* w-aluminium nitride, Ga_Al–Hf_Al pair, charge 0, spin 1/2, about C1 symmetry, nucleus: Al with 4 N at 1.90 to 1.92 Å, 2.98 Å from the atom with the most spin: HSE06 quadrupole coupling eQVzz/h of ²⁷Al -1.81 MHz, field-gradient asymmetry η 0.59, net spin on the atom (in its Voronoi cell) 0.124 electrons, net s spin on the atom (in its PAW sphere) 0.001 electrons, net p spin on the atom (in its PAW sphere) 0.014 electrons, net d spin on the atom (in its PAW sphere) 0.013 electrons
* α-aluminum(III) oxide, Cl_O–N_O pair, charge +1, spin 1/2, about C1 symmetry, nucleus: Al with 4 O at 1.75 to 2.13 Å, 1 N at 2.02 Å and 1 Cl at 2.15 Å, 2.02 Å from the atom with the most spin: DD-PBE0 on HSE06 geometries quadrupole coupling eQVzz/h of ²⁷Al 8.00 MHz, net spin on the atom (in its Voronoi cell) 0.008 electrons